First-principles data

| formula | symmetry | system | functional | result |
|---|---|---|---|---|
| intermetallic CaIrInSn | Cmc2_1 | at 2 GPa | r²SCAN | electronic DOS in a window of about ±0.2 eV centered on the Fermi energy 0.431 states/eV per atom |
| Hf6InBi | Pm-3 | - | HSE | electronic DOS in a window of about ±0.2 eV centered on the Fermi energy 0.815 states/eV per atom |
| intermetallic Pt2ZnAl2 | P-3m1 | at 8 GPa | GGA-PBEsol | electronic DOS in a window of about ±0.2 eV centered on the Fermi energy 0.299 states/eV per atom; G_VRH 64.09 GPa; E_VRH 173.5 GPa; C11 273.5 GPa; C12 157.5 GPa; C13 151.6 GPa |
| Pd2GeSi | Pmc2_1 | in the Ni2GeSi lattice | r²SCAN | electronic DOS in a window of about ±0.2 eV centered on the Fermi energy 0.213 states/eV per atom |
| titanium copper nickel boride Ti2Cu4Ni2B | I4/mmm | in the Ti2Rh4Ni2B lattice | r²SCAN | electronic DOS in a window of about ±0.2 eV centered on the Fermi energy 0.879 states/eV per atom; spin polarization ratio near the Fermi energy 32.08 %; largest atomic spin magnetic moment 1.017 μB |
| PuMn2 | Fd-3m | - | v2-sregTM | electronic DOS in a window of about ±0.2 eV centered on the Fermi energy 2.491 states/eV per atom |
| intermetallic Pt3Ni4Cu | I4/mmm | - | rMS-RPBEl | electronic DOS in a window of about ±0.2 eV centered on the Fermi energy 1.179 states/eV per atom; spin polarization ratio near the Fermi energy -64.56 %; largest atomic spin magnetic moment 0.779 μB |
| Hf3S5Te | P3m1 | - | TM | electronic DOS in a window of about ±0.2 eV centered on the Fermi energy 0.201 states/eV per atom |